DFT results

CuSbS (No. 62) was studied in r²SCAN, where its E_f equals -0.20 eV/atom.

a Sc₂GeO₅(10-1) slab (No. 15) (slab: large) was studied in the study of adsorption in HSE06 (starting from r2SCAN's structures), where its E_ads of OH (HSE06) equals 2.08 eV.

thiourea phase V (CH₄N₂S) was studied in r2SCAN+rVV10, where its rigidity modulus equals 5 GPa and its modulus of elasticity in tension equals 14 GPa.

Within HSE06, Sr3Ta5O15 (P4/mbm) is found to have a theoretical electronic band gap of 0.00 eV.